First-principles data

We ran PBE0@PBE on Pb2AlTaO6 [P4/mmm] and found that its calculated minimum direct band gap is 3.526 eV.